compound & space group & method & mass density [g/cc] & mean nearest-neighbor separation [angstrom] & a-axis lattice constant [angstrom] & average distance from S to its 6 nearest neighbors [angstrom] & average distance from Te to its 6 nearest neighbors [angstrom] \\
\hline
Sr4TeS3 & Pm-3m & r2SCAN & 3.921 & 3.121 & 6.242 & 3.121 & 3.121 \\